r²SCAN predicts that Hf$_2$ZnN (P6$_3$/mmc, no. 194) (at 1.5 GPa) has a volume change of -0.962 %.
r²SCAN predicts that MgB2GeN4 (I-42m) (at 4 GPa) has a volume change of -1.541 %.
r²SCAN gives LaAuGa$_6$ (P4/mmm, no. 123) (at 20 GPa) a volume change of -15.03 %.
r²SCAN+D3(BJ) gives ZrSnPt$_3$Se$_{10}$ (P3m1, no. 156) (at 3 GPa) a volume change of -6.636 %.
r²SCAN gives Ti3TaIn2 (P4/mmm) (at 7.5 GPa) a volume change of -5.535 %.
r²SCAN predicts that reidite (ZrSiO4) (I41/a) (at 5 GPa) has a volume change of -1.940 %.
r²SCAN gives In$_4$GaP$_3$Sb$_2$ (R3m, no. 160) (at 2 GPa) a volume change of -3.292 %.
r²SCAN predicts that B2CO (I-42d) (at 10 GPa) has a volume change of -3.131 %.